{"formula": "monoclinic HfO2", "case": "complex formed by lutetium incorporated on the hafnium sublattice and fluorine incorporated on the oxygen sublattice, net charge -1, electron spin 1/2, host O site with 3 bonds to Hf averaging 2.08 Å, symmetry close to C1", "xc": "r²SCAN on HSE06 geometries", "sum of F atomic spin populations [electrons]": 0.01, "sum of Hf atomic spin populations [electrons]": 0.64, "sum of Lu atomic spin populations [electrons]": 0.00, "sum of O atomic spin populations [electrons]": 0.35}